| crystal | symmetry | case | functional | remark | substitution energy [eV] |
|---|---|---|---|---|---|
| V3B2 | P4/mbm | As substituting for V (12-fold site), 1 in 18 | r2SCAN-L | doubtful: it includes the strain energy of another functional's geometry | 2.1 |